## ordered Zr0.2Ti0.8 (1 0 0) surface [I4/m], 13.1 Å thick layer
HSEsol results
remark: doubtful: it includes the strain energy of another functional's geometry
specific surface energy: 1.93 J/m2

## V5Ga3 (1 0 0) surface [I-4m2], 9.1 Å thick layer
r2SCAN+SOC results
remark: doubtful: it includes the strain energy of another functional's geometry
specific surface energy: 2.38 J/m2

## Ti2Pd2GaSb (1 1 0) surface [I-42d], 8.5 Å thick layer
LDA results
remark: doubtful: it includes the strain energy of another functional's geometry
specific surface energy: 1.94 J/m2

## Cs2PbCl2At2 [I4/mmm], (100) surface, 14.1 Å film
PET-MAD-S 1.6 (machine-learned potential) results
specific surface energy: 0.15 J/m2

## Sc2Cu2In (1 0 0) surface [P4/mbm], 3.6 Å thick layer
r2SCAN results
specific surface energy: 1.52 J/m2

## In2AsBi [I-42d], (110) surface, 9.2 Å film
SevenNet-l3i5 (machine-learned potential) results
specific surface energy: 0.27 J/m2

## Si3C (0 0 1) surface [Cmcm], 6.6 Å thick layer
r2SCAN results
specific surface energy: 1.75 J/m2

## ScAsTe (1 0 0) surface [P4/nmm], 9.7 Å thick layer
PET-MAD-S 1.6 (machine-learned potential) results
specific surface energy: 0.90 J/m2

## Fr3IrF6 (1 1 0) surface [Fm-3m], 13.6 Å thick layer
r2SCAN+D3(BJ) results
remark: doubtful: the cells may differ in a second way, such as a distortion that only some of them made, so their differences needn't come from the stated change
specific surface energy: 0.28 J/m2

## ordered In0.6Ga0.4Sb (1 0 0) surface [I-4m2], 9.0 Å thick layer
LDA results
remark: doubtful: it includes the strain energy of another functional's geometry
specific surface energy: 0.54 J/m2

## TaNbPd (1 0 0) surface [P4/nmm], 4.9 Å thick layer
WC results
remark: doubtful: it includes the strain energy of another functional's geometry
specific surface energy: 2.78 J/m2

## Pd7InSb2 [I4/mmm], (100) surface, 4.0 Å film
r2SCAN results
specific surface energy: 1.19 J/m2

## Hf2Zn (1 0 0) surface [I4/mmm], 11.2 Å thick layer
OFR2 results
remark: doubtful: it includes the strain energy of another functional's geometry
specific surface energy: 2.11 J/m2

## ordered Mg0.2Hg0.8Se (1 0 0) surface [I-4m2], 6.5 Å thick layer
PET-MAD-S 1.6+D3(BJ) (machine-learned potential) results
specific surface energy: 0.41 J/m2

## Fe2Co2Al (0001) surface [R-3m], 8.3 Å thick layer
MACE-MPA-0 (machine-learned potential) results
specific surface energy: 2.61 J/m2

## Bi3PS3 [P21/m], (010) surface, 10.2 Å film
PET-OMat-S (machine-learned potential) results
specific surface energy: 0.47 J/m2

## Ag4Al3 (1 0 0) surface [Immm], 4.6 Å thick layer
r2SCAN results
specific surface energy: 1.11 J/m2

## Sr3Mg2Zn7 (1 0 0) surface [C2/m], 14.0 Å thick layer
r2SCAN+SOC results
remark: doubtful: it includes the strain energy of another functional's geometry
specific surface energy: 0.71 J/m2

## MgCdHg2Te4 (11-20) surface [R3m], 4.6 Å thick layer
r2SCAN+SOC results
remark: doubtful: it includes the strain energy of another functional's geometry
specific surface energy: 0.20 J/m2

## Au5Cu2 (1 0 0) surface [C2/c], 12.6 Å thick layer
HSE06 results
remark: doubtful: it includes the strain energy of another functional's geometry
specific surface energy: 1.07 J/m2

## CsH2N [P21/m], (110) surface, 9.6 Å film
LDA results
remark: doubtful: it includes the strain energy of another functional's geometry
specific surface energy: 0.11 J/m2

## GaAl5 (11-20) surface [P-6m2], 5.7 Å thick layer
HISS+SOC results
remark: doubtful: it includes the strain energy of another functional's geometry
specific surface energy: 0.87 J/m2

## RuRhAlSi (1 1 0) surface [F-43m], 10.4 Å thick layer
vdW-DF3-opt1 results
remark: doubtful: it includes the strain energy of another functional's geometry
specific surface energy: 1.77 J/m2

## InB3N4 (11-20) surface [P3m1], 4.1 Å thick layer
PBEsol results
specific surface energy: 0.35 J/m2